Calculated properties

tetragonal NaLi$_{2}$MoO$_{4}$ in No. 121
functional: RPA@r2SCAN
formation energy: -2.04 eV/atom

tetragonal MgSc$_{2}$SiN$_{4}$ in No. 121, lattice fixed to that of MgGa$_{2}$SiN$_{4}$
functional: r2SCAN
hole mass (harmonic mean over directions): 2.378 m_e
shear modulus (Hill average): 27.28 GPa
Young's modulus (Hill average): 78.87 GPa
elastic constant C11: 317.1 GPa
elastic constant C12: 239.0 GPa

Mn6WFe in Amm2
functional: PBEsol
remark: doubtful; without LO-TO splitting
highest zone-center phonon: 304 cm-1

monoclinic LaRuPbSi in No. 11, +2% [010] uniaxial strain, lateral dimensions fixed
functional: r2SCAN
calculated band gap: 0.00 eV

tetragonal V$_{7}$Ru in No. 139
functional: LDA
density of states within about 0.2 eV of the Fermi level: 1.119 states/eV per atom

tetragonal Sc$_{3}$HfZn$_{4}$ in No. 123
functional: PBEsol
density of states within about 0.2 eV of the Fermi level: 0.900 states/eV per atom
shear modulus (Hill average): 47.73 GPa
Young's modulus (Hill average): 122.2 GPa
elastic constant C11: 122.9 GPa
elastic constant C12: 78.52 GPa
elastic constant C13: 76.79 GPa

cubic SiTe$_{2}$ in No. 205, +1.6% [111] uniaxial strain, lateral dimensions fixed
functional: OFR2
calculated band gap: 0.00 eV

trigonal RbLiTiF$_{6}$ in No. 149
functional: PET-MAD-S 1.6 (machine-learned potential)
remark: without LO-TO splitting
highest zone-center phonon: 601 cm-1

tetragonal CaPdGa$_{2}$Ge in No. 107
functional: optB86b-vdW
remark: doubtful: it includes the strain energy of another functional's geometry
formation energy: -0.62 eV/atom

orthorhombic MnGeO$_{2}$ in No. 36, +2% (010) biaxial strain
functional: r2SCAN+rVV10
remark: doubtful
hole mass (harmonic mean over directions): 1.638 m_e

rhombohedral Zn$_{3}$V$_{2}$O$_{8}$ in No. 166, +2% (0001) biaxial strain
functional: MACE-MPA-0 (machine-learned potential)
volume: 12.0 Å³/atom

tetragonal SnTe$_{3}$ in No. 129
functional: MS2
volume: 30.7 Å³/atom

cubic Mo$_{4}$MnGaSe$_{8}$ in No. 216
functional: BEEF-vdW
magnetic moment: 0.29 μB/atom

monoclinic BaSr$_{2}$Mg$_{3}$O$_{6}$ in No. 5
functional: rigid-ion Morse (force field)
volume: 16.2 Å³/atom

tetragonal ScCr$_{2}$Si$_{2}$ in No. 139
functional: MACE-MPA-0 (machine-learned potential)
remark: not the ground state
lowest optical phonon at the zone centre (negative if imaginary): -61.80 cm⁻¹

Ir7Pt in Fmm2, +3% uniaxial strain along [001], other dimensions held
functional: r2SCAN
mean distance to the nearest neighbour: 2.726 Å
shortest distance from Pt to its first shell of neighbours: 2.735 Å
longest distance from Pt to its first shell of neighbours: 2.807 Å